DFT results

We ran DD-RSH-CAM on rhombohedral carbon disulfide (space group R-3c) and found that its computed band gap E_g is 5.24 eV.

We ran HSE on orthorhombic Ce3Pt4Ge2Si2 (space group Immm) and found that its computed band gap E_g is 0.00 eV.

When monoclinic TaPCl (space group Cm) (+2% biaxial strain in the (001) plane) is calculated with MS0, the computed band gap E_g is 0.00 eV.

When triclinic C6H5FN2 (space group P-1) is calculated with HSE06+D3, the computed band gap E_g is 4.66 eV.

We ran HSE on Sr4PBr5 (space group C2/m) and found that its computed band gap E_g is 2.86 eV.

Experimentally, CuGaTe2 (I-42d) has a band gap of 1.23 eV (chalcopyrite). We ran HSE on chalcopyrite CuGaTe2 (space group I-42d) and found that its computed band gap E_g is 1.31 eV.

When tetragonal BaIr2BAs (space group I4mm) (+5.4% shear strain between [110] and [001]) is calculated with HSE, the computed band gap E_g is 0.00 eV.

We ran WC on AlNbF8 (space group Amm2) and found that its computed band gap E_g is 4.31 eV.